Computed values

- ordered Hf₁.₅Ti₀.₅MoC₂N (space group C2): HSE06 (remark: doubtful: the cell and its end members may not have kept one structure) enthalpy of mixing ΔH_mix from the Imm2 end members Hf₂MoC₂N and Ti₂MoC₂N 3.466 meV/atom
- ordered Hf₀.₅Ti₁.₅MoC₂N (space group C2): r2SCAN (remark: doubtful: the cell and its end members may not have kept one structure) enthalpy of mixing ΔH_mix from the Imm2 end members Hf₂MoC₂N and Ti₂MoC₂N 6.860 meV/atom